DFT results

CsAuO2 [C2/m, monoclinic] was studied in r²SCAN (remark: doubtful: two programs disagree under PBEsol), where its mean electron mass equals 1.55 electron masses.
Within HSE, CoPtNi4 [P2/m, monoclinic] (remark: doubtful: it relaxed to a cell whose proportions differ from the given one's by over 8%) is found to have a calculated band gap of 0.00 eV.
MgCdSeTe [R3m, rhombohedral] (at 1 GPa) was studied in HSE, where its calculated band gap equals 1.84 eV.
Mg2InSc3Cu6 [Immm] was studied in r²SCAN, where its energy of formation equals -0.26 eV per atom.
Within GGA-PBEsol, Sc2InN3 [P-3m1, trigonal] (-2.4% biaxial strain in the (0001) plane) is found to have an energy relative to the unstrained cell of 20.72 meV/atom and a mean in-plane stress, positive in tension of -12.12 GPa.
Within SevenNet-l3i5 (machine-learned potential), SrLaAg2Ga2 [P-3m1, trigonal] is found to have a bulk modulus of 44 GPa.
Within GGA-PBEsol, SiSn [P-6m2, hexagonal] (at 2 GPa) is found to have a volume of 26.0 Å³ per atom.
PtBr2ClI [C2/m, monoclinic] was studied in HISS+SOC, where its calculated band gap equals 1.26 eV.
Os3As2 [P-3m1] (+4.5% shear strain between [0001] and [11-20]) was studied in PET-OMat-S (machine-learned potential), where its energy relative to the unstrained cell equals 6.804 meV/atom and its shear stress equals 3.075 GPa.
Within PET-OMat-S (machine-learned potential), LaCuAlSi2 [I4mm] (remark: without LO-TO splitting) is found to have a top optical phonon of 332 cm⁻¹.
Within r²SCAN-L, LiAgSe [Cmme, orthorhombic] is found to have an energy of formation of -0.73 eV per atom.
La4PAsSb2 [P2/m] (-0.5% uniaxial strain along [001]) was studied in PET-OMat-S (machine-learned potential), where its lowest optical phonon at the zone centre (negative if imaginary) equals 65.95 cm⁻¹.